Formula & Symmetry & Theory & Result \\
\hline
Au3PdBa2Ge4 & P-4m2 & DFT-r2SCAN & interband contribution to ε_2 at 0.5 eV 59; interband contribution to ε_2 at 0.75 eV 29; interband contribution to ε_2 at 1 eV 32; interband contribution to ε_2 at 1.25 eV 23; interband contribution to ε_2 at 1.5 eV 16; interband contribution to ε_2 at 2 eV 13 \\
Zn3NiY3Ge2 & P-62m & DFT-r2SCAN & interband contribution to ε_2 at 3 eV 13; interband contribution to ε_2 at 5 eV 8.1 \\
Bi2ZnPd9 & P4/mmm & DFT-r2SCAN & interband contribution to ε_2 at 0.5 eV 44; interband contribution to ε_2 at 0.75 eV 48; interband contribution to ε_2 at 1 eV 57; interband contribution to ε_2 at 1.25 eV 48; interband contribution to ε_2 at 1.5 eV 47; interband contribution to ε_2 at 2 eV 36 \\
BeAlB & F-43m & DFT-r2SCAN & interband contribution to ε_2 at 0.5 eV 0.06; interband contribution to ε_2 at 0.75 eV 0.01; interband contribution to ε_2 at 1 eV 0.02; interband contribution to ε_2 at 1.25 eV 0.01; interband contribution to ε_2 at 1.5 eV 0.00; interband contribution to ε_2 at 2 eV 0.00 \\
Sr3Cu2O7 & I4/mmm & DFT-r2SCAN & interband contribution to ε_2 at 0.5 eV 14; interband contribution to ε_2 at 0.75 eV 15; interband contribution to ε_2 at 1 eV 14; interband contribution to ε_2 at 1.25 eV 12; interband contribution to ε_2 at 1.5 eV 8.2; interband contribution to ε_2 at 2 eV 7.1 \\
AuAgRh2Mg4 & R-3m & DFT-r2SCAN & interband contribution to ε_2 at 3 eV 11; interband contribution to ε_2 at 5 eV 3.2 \\
BiGa3In4Ba2 & P-4m2 & DFT-r2SCAN & interband contribution to ε_2 at 3 eV 15; interband contribution to ε_2 at 5 eV 4.8 \\
IrFe3 & Immm & DFT-r2SCAN & interband contribution to ε_2 at 3 eV 17; interband contribution to ε_2 at 5 eV 7.8 \\
Ta2MnCo & Fm-3m & DFT-r2SCAN & interband contribution to ε_2 at 0.5 eV 30; interband contribution to ε_2 at 0.75 eV 46; interband contribution to ε_2 at 1 eV 27; interband contribution to ε_2 at 1.25 eV 22; interband contribution to ε_2 at 1.5 eV 20; interband contribution to ε_2 at 2 eV 21 \\
Cu2YSr & P4/mmm & DFT-r2SCAN & interband contribution to ε_2 at 0.5 eV 42; interband contribution to ε_2 at 0.75 eV 42; interband contribution to ε_2 at 1 eV 17; interband contribution to ε_2 at 1.25 eV 10; interband contribution to ε_2 at 1.5 eV 8.1; interband contribution to ε_2 at 2 eV 7.6 \\
InZr3B & Pm-3m & DFT-r2SCAN & interband contribution to ε_2 at 0.5 eV 0.06; interband contribution to ε_2 at 0.75 eV 0.94; interband contribution to ε_2 at 1 eV 4.9; interband contribution to ε_2 at 1.25 eV 11; interband contribution to ε_2 at 1.5 eV 16; interband contribution to ε_2 at 2 eV 18 \\
CuPtYGe2 & I-4m2 & DFT-r2SCAN & interband contribution to ε_2 at 3 eV 12; interband contribution to ε_2 at 5 eV 8.3 \\
Ga2Pd3Y & P63/mmc & DFT-r2SCAN & interband contribution to ε_2 at 0.5 eV 109; interband contribution to ε_2 at 0.75 eV 51; interband contribution to ε_2 at 1 eV 23; interband contribution to ε_2 at 1.25 eV 15; interband contribution to ε_2 at 1.5 eV 9.2; interband contribution to ε_2 at 2 eV 7.1 \\
Sc2PdSe & Cmcm & DFT-r2SCAN & interband contribution to ε_2 at 3 eV 10; interband contribution to ε_2 at 5 eV 7.9 \\
ZnPt7 & Fm-3m & DFT-r2SCAN & interband contribution to ε_2 at 3 eV 9.6; interband contribution to ε_2 at 5 eV 4.9 \\
AuTaHf2 & P4/mmm & DFT-r2SCAN & interband contribution to ε_2 at 3 eV 12; interband contribution to ε_2 at 5 eV 10 \\
Al2Au3Sr3 & Cmcm & DFT-r2SCAN & interband contribution to ε_2 at 3 eV 7.0; interband contribution to ε_2 at 5 eV 5.1 \\
AgY6S4 & Cmcm & DFT-r2SCAN & interband contribution to ε_2 at 3 eV 4.9; interband contribution to ε_2 at 5 eV 4.5 \\
Mg3Ir2PdIn3 & P-62m & DFT-r2SCAN & interband contribution to ε_2 at 0.5 eV 84; interband contribution to ε_2 at 0.75 eV 41; interband contribution to ε_2 at 1 eV 38; interband contribution to ε_2 at 1.25 eV 32; interband contribution to ε_2 at 1.5 eV 24; interband contribution to ε_2 at 2 eV 12 \\
ordered Sc3AsTe1.5Se0.5 & C2/m & DFT-r2SCAN & interband contribution to ε_2 at 3 eV 6.7; interband contribution to ε_2 at 5 eV 8.8 \\
SnSr3Ge3 & Cmcm & DFT-r2SCAN & interband contribution to ε_2 at 3 eV 14; interband contribution to ε_2 at 5 eV 6.3 \\
Zn2Au3Ag2 & Immm & DFT-r2SCAN & interband contribution to ε_2 at 0.5 eV 75; interband contribution to ε_2 at 0.75 eV 46; interband contribution to ε_2 at 1 eV 27; interband contribution to ε_2 at 1.25 eV 18; interband contribution to ε_2 at 1.5 eV 13; interband contribution to ε_2 at 2 eV 10 \\
CaZn10Al2 & Fmmm & DFT-r2SCAN & interband contribution to ε_2 at 3 eV 13; interband contribution to ε_2 at 5 eV 3.3 \\
AuCuCaSr & Amm2 & DFT-r2SCAN & interband contribution to ε_2 at 3 eV 5.4; interband contribution to ε_2 at 5 eV 3.3 \\